First-principles data

An O atom (bonded to 3 In and 1 Ga; 2.65 Å from the defect) at an O vacancy holding one H (charge -1; as H on metal; the missing O was bonded to 1 In, 1 Ga and 1 Zn; nearest metals Zn at 1.6 Å, In at 2.0 Å, Ga at 2.5 Å, Zn at 3.1 Å and Zn at 3.5 Å) in amorphous InGaZnO4 (cooled at 270 K/ps) was studied in r²SCAN (remark: such values missed their lab check; a learned potential made the glass; it may ionize in a larger cell; metals trap two of the electrons, and in HSE06 such forms are almost never as stable as charge +1; includes a lasting rearrangement of the glass), where its ¹⁷O NMR quadrupolar coupling parameter C_Q equals -2.89 MHz and its EFG asymmetry parameter η equals 0.46.